First-principles data

crystal	space group	system	method	remark	result
a-Al₂O₃-coated a-InGaZn₄O₇	-	Al atom (bonded to 4 O at 1.70 to 1.94 Å; 3.1 Å from the defect's centre; 0.3 Å into the amorphous InGaZn4O7 from the interface) at an O vacancy (charge +2; 1.0 Å into the amorphous InGaZn4O7 from the interface) in a stack	r2SCAN ΔSCF on HSE06 geometries	atoms' shifts narrowly missed their lab check; one small model of the interface; includes a wider rearrangement of the stack; the frozen core made Al's shifts 12% off in test molecules	Al 2p core-level shift (CLS) referenced to the same atom in the defect-free cell 0.42 eV
rhombohedral LaAlO3	R-3c	N on O's site next to N on O's site, charge 0, atom: Al with 4 O at 1.81 to 1.97 Å and 2 N at 1.86 to 1.89 Å, 1.9 Å from the defect	r2SCAN ΔSCF	such values missed their lab check, which had only other elements	Al 2p core-level shift relative to the perfect crystal -0.82 eV; Al 2p BE shift due to initial-state effects, relative to the perfect lattice -0.66 eV; final-state term of the Al 2p CLS (referenced to the defect-free bulk) -0.16 eV
a-Al₂O₃-coated a-InGa₃Zn₂O₈	-	Al atom (bonded to 4 O at 1.73 to 1.80 Å; 3.4 Å from the defect's centre; 2.3 Å into the amorphous Al2O3 from the interface) at an O vacancy (charge +2; 1.2 Å into the amorphous Al2O3 from the interface) in a stack	PBEsol ΔSCF on HSE06 geometries	atoms' shifts narrowly missed their lab check; one small model of the interface; includes a wider rearrangement of the stack; atoms move off their sites; the frozen core made Al's shifts 12% off in test molecules	Al 2p binding energy shift relative to the average inside the defect-free amorphous Al₂O₃ 0.17 eV; aluminum 2p chemical shift excluding final-state screening, referred to the average photoemission line inside the amorphous Al₂O₃ film without the defect 0.20 eV; ΔBE(Al 2p), final-state component, w.r.t. avg. BE inside defect-free a-Al₂O₃ -0.03 eV